First-principles data

At the r2SCAN level, As2 Ba1 La2 O5 Ru2 Sc2 (space group I4/mmm) shows a ρ_calc of 6.94 g/cm^3, an energy above the lowest-energy combination of other phases of 36 meV/atom, a cohesive energy of the solid of 6.25 eV/atom and a DOS(EF) of 0.31 per eV per atom. At the r2SCAN level, C3 Cl1 Sr1 (space group P2_1/m) shows a ρ_calc of 3.64 g/cm^3, an energy above the lowest-energy combination of other phases of 16 meV/atom, a cohesive energy of the solid of 6.09 eV/atom and a DOS(EF) of 0.11 per eV per atom. At the r2SCAN level, N6 Re12 Ru8 Sc9 (space group P312) shows a ρ_calc of 12.01 g/cm^3, an energy above the lowest-energy combination of other phases of 137 meV/atom, a cohesive energy of the solid of 6.64 eV/atom and a DOS(EF) of 0.56 per eV per atom. According to PBEsol, Ru6Ag6ZnAlGe2Si2 (space group P4mm) has a ρ_calc of 10.01 g/cm^3, an energy above the lowest-energy combination of other phases of 50 meV/atom and a DOS(EF) of 0.47 per eV per atom. According to r2SCAN, Bi1 K1 Sn1 (space group Imm2) has a ρ_calc of 5.43 g/cm^3 and a cohesive energy of the solid of 2.44 eV/atom. At the r2SCAN level, Mg4 N9 Ti5 (space group C2/m) shows a ρ_calc of 4.41 g/cm^3, an energy above the lowest-energy combination of other phases of -3 meV/atom, a cohesive energy of the solid of 5.69 eV/atom and a DOS(EF) of 0.14 per eV per atom. At the revTPSS level, Re2 W1 Zr6 (space group Cmcm) shows a ρ_calc of 10.46 g/cm^3 and a DOS(EF) of 0.90 per eV per atom. Experimentally, Al1 Fe1 (Pm-3m) has a density of 5.6 g/cm³. According to r2SCAN, Al1 Fe1 (space group P4/mmm) has a ρ_calc of 5.44 g/cm^3, an energy above the lowest-energy combination of other phases of 45 meV/atom, a cohesive energy of the solid of 4.33 eV/atom and a DOS(EF) of 0.50 per eV per atom. According to r2SCAN, LiMg2Ag (space group Fm-3m) has a ρ_calc of 3.70 g/cm^3, an energy above the lowest-energy combination of other phases of -21 meV/atom, a cohesive energy of the solid of 2.16 eV/atom and a DOS(EF) of 0.32 per eV per atom. At the PBEsol level, Li1 Rh4 Ru7 (space group P3m1) shows a ρ_calc of 11.64 g/cm^3, an energy above the lowest-energy combination of other phases of 24 meV/atom and a DOS(EF) of 0.94 per eV per atom. At the r²SCAN+rVV10 level, CH2O2F2·HF (space group P2_1) shows a ρ_calc of 2.17 g/cm^3, an energy above the lowest-energy combination of other phases of 87 meV/atom and a cohesive energy of the solid of 4.06 eV/atom. At the r2SCAN level, Ga4 In1 Mg2 (space group Imm2) shows a ρ_calc of 5.27 g/cm^3, an energy above the lowest-energy combination of other phases of 19 meV/atom, a cohesive energy of the solid of 2.57 eV/atom and a DOS(EF) of 0.24 per eV per atom.